Calculations on MoTa$_2$N (Amm2, No. 38) with r2SCAN meta-GGA yield a density of 14.12 g/cm³, an energy above competing phases of 165 meV/atom, a cohesive energy of 7.21 eV/atom and a states at Fermi level of 0.37 per eV per atom.
With r2SCAN meta-GGA, we obtain for ZnMn$_6$Nb$_2$Ti$_3$ (P$\bar{3}$m1, No. 164) a density of 6.77 g/cm³, a cohesive energy of 4.04 eV/atom and a states at Fermi level of 0.857 per eV per atom.
Calculations on Ga$_3$MnO$_6$ (P1, No. 1) with r2SCAN+U yield a density of 6.08 g/cm³.
Calculations on Re$_8$Ca$_4$SrBa$_3$O$_{24}$ (P1, No. 1) with HSE06 hybrid DFT yield a density of 5.62 g/cm³ and an energy above competing phases of 86 meV/atom.
Calculations on CrC$_3$O$_6$ (Pnnn, No. 48) with r2SCAN+U+rVV10 yield a density of 1.87 g/cm³ and an energy above competing phases of 118 meV/atom.
With r2SCAN meta-GGA, we obtain for Sc$_3$CuO$_6$ (P$\bar{1}$, No. 2) a density of 4.28 g/cm³, an energy above competing phases of 82 meV/atom and a cohesive energy of 6.27 eV/atom.
With SCAN, we obtain for MnTiN2 (P2/c) a density of 5.44 g/cm³ and a states at Fermi level of 0.05 per eV per atom.
With r2SCAN+rVV10, we obtain for RuBi$_2$O$_7$ (P2$_1$, No. 4) a density of 7.20 g/cm³, an energy above competing phases of 60 meV/atom and a cohesive energy of 4.23 eV/atom.
Calculations on MgNb2RuSe6 (C2/m) with r2SCAN+rVV10 yield a density of 6.11 g/cm³, an energy above competing phases of 95 meV/atom and a cohesive energy of 4.74 eV/atom.
With r2SCAN meta-GGA, we obtain for ramsdellite manganese dioxide a density of 4.88 g/cm³, an energy above competing phases of 10 meV/atom and a cohesive energy of 4.97 eV/atom. As measured, MnO2 (Pnma) has a density of 4.87 g/cm³ (ramsdellite, X-ray density). As measured, MnO2 (phase not stated) has a cohesive energy of 4.5 eV per atom.
With r2SCAN+rVV10, we obtain for Cs4ON10 (C2) a density of 3.56 g/cm³, an energy above competing phases of 32 meV/atom and a cohesive energy of 3.95 eV/atom.
With r2SCAN+rVV10, we obtain for TaOI$_2$Cl (C2/m, No. 12) a density of 5.74 g/cm³ and a cohesive energy of 4.61 eV/atom.
With r2SCAN meta-GGA, we obtain for Mn$_2$MoC (Pnma, No. 62) a density of 8.31 g/cm³, a cohesive energy of 4.88 eV/atom and a states at Fermi level of 0.482 per eV per atom.
With r2SCAN meta-GGA, we obtain for RuTiYO$_6$ (P$\bar{3}$1c, No. 163) a density of 5.07 g/cm³ and a cohesive energy of 6.21 eV/atom.
Calculations on Ga$_6$Ge (R$\bar{3}$m, No. 166) (non-spin-polarized) with r2SCAN meta-GGA yield a density of 5.08 g/cm³, a cohesive energy of 2.94 eV/atom and a states at Fermi level of 0.363 per eV per atom.
Calculations on FeMnBeO$_4$ (Pnma, No. 62) with r2SCAN+U yield a density of 4.61 g/cm³ and an energy above competing phases of 31 meV/atom.